Simulation summary

Compound & Symmetry & Theory & Formation energy [eV/atom] \\
\hline
C$_{11}$Si & Cm & PET-OMat-S (machine-learned potential) & 0.29 \\